| formula | system | theory | remark | energy measured from the polar state [meV per 10-atom cell] |
|---|---|---|---|---|
| ML CuInP2S6 (CuInP2S6 prototype) | at +4% biaxial strain, in a form with no polar shift, on the polar form's lattice | DFT-r2SCAN | not checked against measurements | 434.92 |